Simulation summary

1. H abstraction from the hfac ligand, Ir(hfac)(CO)2* → Ir(CF3C(O)CC(CF3)O)(CO)2* + H*, on Al-covered Ir(211) (4.4 nm⁻²), 1.82 nm² cell, hfac: hexafluoroacetylacetonate: harmonic transition-state theory on rev-vdW-DF2 (remark: this method missed its lab check on clean surfaces' barriers; it may split as it lands; the barrier may be too high, as the path starts above the reactants' lowest state; may be too fast, as any rise to the separated fragments isn't counted) lg(k_fwd/s⁻¹) at 200 °C -1.5, lg(k_fwd/s⁻¹) at 300 °C 0.9, lg(k_fwd/s⁻¹) at 400 °C 2.5
2. GaInO4Zn (P2/m), vacancy–Mg defect pair (Va_In–Mg_Zn), cation-ordered structure, In site coordinated by 6 O, average distance 2.19 Å, total magnetic moment 2 μB for q = -1 and 1 μB for q = -2: DFT (r2SCAN) (remark: the same atoms are lower as another defect; from an extrapolated curve; such values missed their lab check) Franck–Condon shift dFC in charge state -1, from the geometry of charge state -2 0.34 eV, Huang–Rhys factor in charge state -1, starting from the geometry of charge state -2 7.4
3. CH2OH on acac-precovered Mo(321) (1.8 acac/nm²), 1.67 nm² cell, acac: acetylacetonate: RPBE//rev-vdW-DF2 (remark: the same calculation in rev-vdW-DF2 missed its lab check on clean surfaces; the layer has a lower arrangement that the search missed) formation energy taking CH4(g), H2O(g) and H2(g) as reference states 1.16 eV
4. amorphous indium zinc oxide with an atomic In:Zn ratio of 1:5, O atom (bonded to 1 In and 3 Zn; 3.78 Å from the defect) at an O vacancy holding one H (charge +1; as H on metal; the missing O was bonded to 2 In and 2 Zn; nearest metals Zn at 2.0 Å, Zn at 2.0 Å, In at 2.2 Å, In at 2.9 Å and Zn at 3.2 Å): DFT (r2SCAN) (remark: not checked against measurements; a learned potential made the glass; without the cell's charged background, about 0.2 eV higher per unit of positive charge; with the core hole its sign may differ) initial-state O 1s core-level binding energy shift relative to the O average in the defect-free film -0.19 eV, initial-state O 1s core-level binding energy shift relative to the same atom in the defect-free structure -0.12 eV
5. diamond cubic Si (Fd-3m), Zn–Pt defect pair (Zn_Si–Pt_Si), lowest formation energy configuration for each q: DFT (r2SCAN) minimum principal component of the elastic dipole tensor, charge state -1, Fermi level at the valence band maximum (positive for expansion) -4.8 eV, middle principal elastic dipole moment at charge -1, Fermi level at VBM (sign convention: positive expands the crystal) -1.7 eV, highest principal component of the elastic dipole tensor, P_max (charge state -1, Fermi level at the valence band maximum, positive for expansion of the host) 6.1 eV
6. an O vacancy with added F near the interface of Al2O3 on As-terminated In0.5Ga0.5As(001), 1.8 Å into the amorphous Al2O3 from interface 1, the upper As-terminated (001) face of In0.5Ga0.5As against Al2O3: hybrid DFT (HSE06) (remark: one site in one model) total spin moment in charge state -1 0.00 μB, closest-neighbor bond length of the F atom, to Al, charge state -1 1.834 Å, partial charge of the fluorine atom from intrinsic atomic orbitals, charge state -1 -0.49 e
7. C_2O≡Si• near the interface of SiO2 on 3C-SiC(001), 0.8 Å into the 3C-SiC from interface 1, total charge +1, reaction: Si-H + H in a bond of the channel → bare Si + H2: DFT (r2SCAN) (remark: one path at one site in one model; the bonds that change differ from those named; more than one step, with one saddle converged; the same calculation in HSE06 missed its lab check) energy of the transition state relative to the neutral dangling bond alone, H2 in the gas and a hole at the valence edge of 3C-SiC 0.08 eV
8. C2H4 on the unhydroxylated, clean rutile TiO2(110) slab, molecularly adsorbed at 0.87 per nm²: RPBE-D3//r2SCAN+rVV10 (remark: depends on the slab's thickness) E_ads (negative for stable adsorption) -0.59 eV